tetragonal LiMg6InO8 (P4/mmm); HSE06@PBE; theoretical minimum vertical band gap 4.317 eV
calcite-type FeBO3; LAK; theoretical minimum vertical band gap 2.051 eV
monoclinic Sn2PtS3Se3 (Cm), (001) biaxial strain, ε = +0.8%; DFT (LDA); theoretical minimum vertical band gap 1.121 eV
In3GaTe2Se2 (P3m1), -1.5% uniaxial strain along [1-100]; HSE03; theoretical minimum vertical band gap 0.772 eV
BiSbSe3, sheet; PBE0@PBE; theoretical minimum vertical band gap 2.053 eV
Li3BaGaTe4 (P-43m), on the lattice of Li3SrGaTe4; DFT (r2SCAN); theoretical minimum vertical band gap 1.885 eV
trigonal Sc2InN3 (P-3m1); hybrid DFT (HSE06); theoretical minimum vertical band gap 2.219 eV
Rb2CuSbCl6 (P-3m1); HSE06+D3(BJ); theoretical minimum vertical band gap 3.484 eV